Simulation summary

Calculations on Zr(CH3O)(CH3) adsorbed on Si-terminated ZrSi2(021) (axes c < a < b) with RPBE//rev-vdW-DF2 (remark: the same calculation in rev-vdW-DF2 missed its lab check) yield a formation energy relative to Zr(s), CH<sub>4</sub>(g), H<sub>2</sub>O(g) and H<sub>2</sub>(g) of -0.06 eV.
Calculations on Al replacing Zn near the interface of an amorphous Al<sub>2</sub>O<sub>3</sub> layer on amorphous InGaZn<sub>4</sub>O<sub>7</sub> (1.5 Å into the amorphous InGaZn4O7 from interface 2, at a site bonded to 4 O, Fermi level at the VBM of amorphous InGaZn4O7, against fcc Al and hcp Zn) with HSE06 hybrid DFT (remark: one site in one model; a hybrid's energy for a metal is a doubtful reference; not checked against measurements) yield a defect formation energy in charge state +1 of -5.27 eV.
With r2SCAN meta-GGA, we obtain for H interstitial near the o-Hf<sub>0.5</sub>Zr<sub>0.5</sub>O<sub>2</sub>(100)/a-SiO<sub>2</sub> interface (6.4 Å into the amorphous SiO2 from interface 1, bonded to 1 O at charge +1, bonded to 1 Si at charge -1, Fermi level at the VBM of orthorhombic Hf0.5Zr0.5O2, against H2 molecules) (remark: one site in one model; its depth differs with its charge; not checked against measurements) a defect formation energy in charge state -1 of 5.23 eV.
Calculations on a-In-Zn-O (In:Zn = 5:1) containing an Cl_i defect (at a site where it rests at charge -1 as a chloride ion, with Cl bonded to In at 2.65 Å, In at 2.74 Å, In at 2.82 Å, In at 2.93 Å, Fermi level at the conduction band minimum, against ½Cl2) with HSE06 hybrid DFT (remark: a learned potential made the glass; not checked against measurements; one site in one model; includes a lasting rearrangement of the glass) yield a formation energy in charge state -1 of 0.16 eV.
Calculations on interstitial O near the Al<sub>2</sub>O<sub>3</sub>/GaN(0001) interface (5.4 Å into the GaN from interface 2, the N face, (000-1), of GaN against Al2O3, bonded to 4 Ga at charge +2, bonded to 2 Ga + 1 N at charge 0, Fermi level at the VBM of GaN, against O2 molecules) with HISS (remark: one site in one model; includes a wider rearrangement of the stack; the defect moves or rebonds away from this site; not checked against measurements) yield a defect formation energy in charge state +2 of -2.10 eV and a defect formation energy in charge state +1 of -0.35 eV.
Calculations on a single water molecule incorporated molecularly or as two hydroxyl groups in amorphous indium gallium zinc oxide (In:Ga:Zn = 2:1:2) (mean over sites next to voids, E<sub>F</sub> = E<sub>CBM</sub>, referenced to gas-phase water) with HSE06 (relaxed in HSE06) (remark: a learned potential made the glass; not checked against measurements, and a related check on crystals missed; without dispersion) yield a defect formation energy in charge state 0, two-hydroxyl configuration of -0.75 eV.
Calculations on CH<sub>2</sub>CH<sub>2</sub>OH adsorbed on Mo(110) in the presence of 1.7 preadsorbed ethylbenzene molecules per nm² (1.75 nm² cell, PhEt: ethylbenzene) with optB88-vdW//rev-vdW-DF2 (remark: the same calculation in rev-vdW-DF2 missed its lab check on clean surfaces; the search may have missed a lower arrangement of the layer) yield a ΔE<sub>f</sub> (vs. CH<sub>4</sub>(g), H<sub>2</sub>O(g), H<sub>2</sub>(g)) of 1.12 eV.
With rev-vdW-DF2, we obtain for atomic H adsorbed on Al-terminated θ-CuAl2(001) precovered with 10.9 H per nm² (supercell area of 1.83 nm²) (remark: this method missed its lab check on clean surfaces) an energy of formation from H<sub>2</sub>(g) of 0.11 eV.
Calculations on cyclo[CH(SiI)CHCHCHCH]/tetragonal MoSi<sub>2</sub>(110), Mo/Si termination with RPBE//rev-vdW-DF2 (remark: the same calculation in rev-vdW-DF2 missed its lab check; some starts fell apart, so it may be short-lived) yield an energy of formation from HI(g), SiH<sub>4</sub>(g), CH<sub>4</sub>(g) and H<sub>2</sub>(g) of 5.30 eV.
With HSE06 hybrid DFT, we obtain for oxygen interstitial in a-InGaZnO<sub>4</sub> (at a site where it rests at charge 0 as a peroxide ion, with O bonded to Ga at 2.05 Å, and O bonded to In at 2.15 Å, In at 2.21 Å, In at 2.65 Å, Fermi level at the conduction band minimum, against ½O2) (remark: a learned potential made the glass; not checked against measurements, and a related check on crystals missed; one site in one model; includes a lasting rearrangement of the glass) a formation energy in charge state -2 of -0.51 eV.
Calculations on CHNH adsorbed on Al-terminated NiAl(100) with r2SCAN+rVV10//rev-vdW-DF2 (remark: the same calculation in rev-vdW-DF2 missed its lab check) yield a ΔE<sub>f</sub> (vs. CH<sub>4</sub>(g), NH<sub>3</sub>(g), H<sub>2</sub>(g)) of -0.04 eV.
Calculations on SiH3 adsorbed on Si-terminated PtSi(011) (axes b < a < c) precovered with 10.1 F per nm² (1.58 nm² cell) with rev-vdW-DF2 (remark: this method missed its lab check on clean surfaces; the surface itself rearranges; the layer rearranges into a lower form than its reference; an adsorbed state may be short-lived; may include a further rebuilding of the surface) yield a formation energy (reference species: SiH<sub>4</sub>(g), H<sub>2</sub>(g)) of -0.54 eV and a weakening of adsorption relative to the clean surface (positive if weaker) of 0.36 eV.